Simulation summary

Ru(0001) with a quarter monolayer of atomic oxygen adsorbed at hcp hollows in a (2×2) arrangement, surface Ru atom (bonded to 9 Ru, and to N of the adsorbate; 1.2 Å below the adsorbate-free surface's top heavy atom) beside reacted N2O (split into N2 (on Ru) and O (on Ru)), surface coverage 0.99 nm⁻² by r2SCAN ΔSCF on r2SCAN+rVV10 geometries (remark: other products may be lower) -> Ru 3d5/2 binding energy (referenced to the Fermi level, calibrated to one measured line) 279.81 eV, binding energy offset of the ruthenium 3d5/2 photoemission peak from the substrate's own peak -0.18 eV, Ru 3d5/2 BE shift from the substrate line (initial-state part only) -0.23 eV, Ru 3d5/2 final-state shift vs. the substrate line 0.05 eV